Simulation summary

Ta2O5 (tantalum pentoxide) [P-3c1, No. 165] by r2SCAN+rVV10 → ρ_calc 8.29 g/cc, energy of cohesion 7.43 eV/atom [measured: Ta2O5 (rhombic): density 8.2 g/cm³, cohesive energy 7.1745 eV per atom (0 K)]
Ca6LiNi3O12 [R-3, No. 148] by DFT-r2SCAN → ρ_calc 4.18 g/cc, energy above the lowest-energy combination of other phases 8 meV per atom, energy of cohesion 5.15 eV/atom
TlRhO3 [Fd-3m] by DFT-r2SCAN → ρ_calc 9.13 g/cc, energy above the lowest-energy combination of other phases 13 meV per atom, energy of cohesion 4.07 eV/atom, density of states at the Fermi level 0.10 per eV per atom
MoN4TiZn2 [P-3m1, No. 164] by DFT-r2SCAN → ρ_calc 6.62 g/cc, energy above the lowest-energy combination of other phases 92 meV per atom, energy of cohesion 4.74 eV/atom, density of states at the Fermi level 0.12 per eV per atom
Co2ClF3 [P-1] by r2SCAN+U+rVV10 → ρ_calc 4.20 g/cc, energy above the lowest-energy combination of other phases 49 meV per atom
monoclinic zirconia [P2_1/c, No. 14] by DFT-r2SCAN → ρ_calc 5.78 g/cc, energy above the lowest-energy combination of other phases -364 meV per atom, energy of cohesion 7.53 eV/atom [measured: density 5.826 g/cm³ (baddeleyite), cohesive energy 7.59 eV per atom (atomization enthalpy at 298 K, from measured heats, thermochemical cycle)]
Ge5Sc2 [C2/m, No. 12] by DFT-r2SCAN → ρ_calc 5.21 g/cc, energy above the lowest-energy combination of other phases 86 meV per atom, energy of cohesion 4.35 eV/atom, density of states at the Fermi level 0.25 per eV per atom
Co7Zn [Fm-3m, No. 225] by DFT-r2SCAN → ρ_calc 8.90 g/cc, energy above the lowest-energy combination of other phases 69 meV per atom, energy of cohesion 4.27 eV/atom, density of states at the Fermi level 0.90 per eV per atom
AlBaNiSi2 [P4_2/mmc, No. 131] by DFT-r2SCAN → ρ_calc 4.82 g/cc, energy above the lowest-energy combination of other phases 190 meV per atom, energy of cohesion 4.28 eV/atom, density of states at the Fermi level 0.38 per eV per atom
IrLuO4 [C2/m, No. 12] by DFT-r2SCAN → ρ_calc 9.99 g/cc, energy above the lowest-energy combination of other phases -4 meV per atom, energy of cohesion 5.91 eV/atom
PdS6TaY2 [R-3m, No. 166] by r2SCAN+rVV10 → ρ_calc 5.04 g/cc, energy above the lowest-energy combination of other phases 296 meV per atom, energy of cohesion 5.37 eV/atom, density of states at the Fermi level 0.42 per eV per atom
TiHg2 [P6/mmm] by r2SCAN+D4 → ρ_calc 12.49 g/cc, energy above the lowest-energy combination of other phases 139 meV per atom, density of states at the Fermi level 0.50 per eV per atom
Ni6O8Si [Fm-3m, No. 225] by r2SCAN+U → ρ_calc 5.94 g/cc
Mg3O5Se [P2/c, No. 13] by r2SCAN+rVV10 → ρ_calc 4.10 g/cc, energy above the lowest-energy combination of other phases 65 meV per atom, energy of cohesion 4.79 eV/atom
Ti4O3N2 [C2/m] by DFT-r2SCAN → ρ_calc 4.91 g/cc, energy above the lowest-energy combination of other phases 55 meV per atom, energy of cohesion 6.66 eV/atom, density of states at the Fermi level 0.32 per eV per atom
Hf3P4 [P4/mmm, No. 123] by r2SCAN+rVV10 → ρ_calc 8.82 g/cc, energy above the lowest-energy combination of other phases 81 meV per atom, energy of cohesion 6.09 eV/atom, density of states at the Fermi level 0.31 per eV per atom